1. pristine Al(111) after an uptake of 7.3 Cl atoms nm⁻², recoil ejection of AlCl from the surface, kick along the outward normal to the group fragment of 1 Al and 1 Cl as a whole with ligands that it shared with its neighbours, which has 8 Al-Al and 1 Cl-Al bonds to the surface and whose Al lies 5.72 Å below the highest atom, 0.83 nm² cell at 0 K, one trajectory after a recoil of 3.503 eV: r2SCAN molecular dynamics force pulling the fragment of 1 Al and 1 Cl back (at 16.35 fs) 1.27 eV/Å, force pulling the fragment of 1 Al and 1 Cl back (at 33.79 fs) 1.05 eV/Å, force pulling the fragment of 1 Al and 1 Cl back (at 52.54 fs) 0.96 eV/Å, force pulling the fragment of 1 Al and 1 Cl back (at 76.33 fs) 0.97 eV/Å, force pulling the fragment of 1 Al and 1 Cl back (at 100.95 fs) 0.86 eV/Å, force pulling the fragment of 1 Al and 1 Cl back (at 132.11 fs) 0.59 eV/Å